| Crystal | Symmetry | Case | Functional | Volume [Å³ per atom] |
|---|---|---|---|---|
| AlInScN3 | #44 | ε_[001] = -1%, uniaxial | SevenNet-l3i5 (machine-learned potential) | 11.0 |
| BaSrHf2O6 | P4/mmm | - | DFT-PBE | 14.6 |
| Zn5CdS4Se2 | #156 | ε_[1-100] = -0.8%, uniaxial | MACE-MPA-0+D3(BJ) (machine-learned potential) | 21.4 |
| MoNbS3Se | #156 | pressurized to 6 GPa | optB88-vdW | 18.0 |